Simulation summary

[PET-OMAD-S (machine-learned potential)] TiPt (space group No. 166): formation enthalpy = -0.61 eV/atom
[LAK] LaAgSTe (space group No. 14) (remark: doubtful: it includes the strain energy of another functional's geometry): formation enthalpy = -1.44 eV/atom
[GGA-PBEsol] Fe3Co2Ni (space group No. 123): formation enthalpy = 0.02 eV/atom
[PET-OMAD-S (machine-learned potential)] CuTaS3 (space group No. 38): formation enthalpy = -0.52 eV/atom
[GGA-PBEsol] NiCu2 (space group No. 71): formation enthalpy = 0.02 eV/atom
[PET-OMat-S+D3(BJ) (machine-learned potential)] Sc2InAl2N5 (space group R-3m): formation enthalpy = -1.31 eV/atom
[LDA] Cd4SSeTe2 (space group No. 12): formation enthalpy = -0.36 eV/atom
[GGA-PBE] MgPtAgGa (space group F-43m): formation enthalpy = -0.34 eV/atom
[PBE+D3(BJ)] Ge3S5Se (space group P3m1): formation enthalpy = -0.32 eV/atom
[GGA-PBEsol] Pt2GeSi (space group No. 31): formation enthalpy = -0.61 eV/atom
[GGA-PBEsol] GaBP2 (space group No. 46): formation enthalpy = -0.18 eV/atom
[GGA-PBEsol] TlTaO3 (space group No. 57): formation enthalpy = -2.08 eV/atom